[r²SCAN+rVV10] bare TiN(100), reaction MoCl5 → MoCl4* + Cl*, 1.16 nm² cell: Bader atomic charge of the Ti atom taking part in the reaction, at the transition state = 1.79 e, Bader atomic charge of the Mo atom taking part in the reaction, at the transition state = 1.38 e, Bader atomic charge of the Cl atom taking part in the reaction, at the transition state = -0.67 e